Computed values

According to r²SCAN+rVV10, a Tl₂ReCl₂Br₄(001) slab [C2/m, No. 12] (11.8 Å film) (remark: not the ground state) has an ionization potential of 6.06 eV.

At the r²SCAN level, Zn₃NiO₄ [Cmmm, No. 65] (remark: not the ground state) shows a conduction-band effective mass of 0.24 m_e.

At the r²SCAN level, a neutral vacancy on the Pd sublattice (V(Pd)) in YPd₃Se₄ [Pm3̄n, No. 223] (32-atom cell) shows an average outward breathing displacement of the defect's nearest neighbours of -0.003 Å and a maximum displacement of a host atom from its unrelaxed position of 0.100 Å.

According to HSE06, AuAg5Te8 [I-4] has a calculated largest energy gap near the Fermi level of 0.377 eV and a calculated energy of the lowest unoccupied state relative to the highest occupied state of 0.377 eV.

At the PET-OMat-S (machine-learned potential) level, a neutral Cs antisite on the K site (Cs(K)) in CsK₂Au₃Sb₂ [R3̄m, No. 166] (32-atom cell, from the pure elements) shows an E_form of 0.06 eV.

According to PBEsol, a (100) film of PdAu₂Sn₆ (about 10 Å thick (on the ordered crystal's own axes)) has an E_vac − EF of 4.42 eV.

According to LDA, a Sr₂CN₂F₂(112̄0) slab [P3̄m1, No. 164] (6.0 Å film) (remark: doubtful: it includes the strain energy of another functional's geometry) has a specific surface energy of 0.67 J m-2.

At the HSE06 level, SrRh6Ge3Si [P-6m2] shows a DOS near EF (about ±0.4 eV) of 0.282 states/eV per atom.

According to PBEsol, BaSnOsO₆ [C2, No. 5] has a volume per atom of 15.6 Å³ per atom.

At the HISS level, Pb substituting for In (Pb(In)) (site 1 of 4) in In₄Al₃As₆Sb [Cm, No. 8] (1 in 12) shows a calculated largest energy gap near the Fermi level of 0.476 eV and a calculated energy of the lowest unoccupied state relative to the highest occupied state of 0.000 eV.

At the PBEsol+DMFT level, Nb₅WMn₄ [P4/mmm, No. 123] shows a maximum PM-phase persistent d-shell moment of 0.217 μB, a maximum instantaneous local moment of a d shell of 1.897 μB and a m*/m_band of 1.232.

At the BEEF-vdW level, Cu₈Au [Immm, No. 71] shows a DOS near EF (about ±0.4 eV) of 0.283 states/eV per atom.